DFT results

We ran r2SCAN+rVV10 on BiMoS [C2/m] and found that its occupation n_6s per Bi atom is 1.8, its Bi 6s-band center vs. EF (occupied states) is -11.03 eV, its occupation n_6p per Bi atom is 3.1, its Bi 6p-band center vs. EF (occupied states) is -2.78 eV, its occupation n_4d per Mo atom is 5.3 and its Mo 4d-band center vs. EF (occupied states) is -3.07 eV.
We ran r2SCAN on ThMn12-type YFe₁₂ and found that its ρλ product along the least favorable axis is 18.1 ×10⁻¹⁶ Ω m² and its degree of transport spin polarisation is 66 %.
We ran r2SCAN on La₃Mg₂In₄ [C2/m] and found that its calculated energy band gap is 0.0 eV.
When AgPuH₂Br₈ [P1̄] is calculated with r2SCAN+rVV10, the energy above hull (E_hull) is 20 meV atom⁻¹, the E_coh is 2.75 eV per atom, the calculated density is 4.91 g/cc and the ΔEf with SOC is -0.813 eV per atom.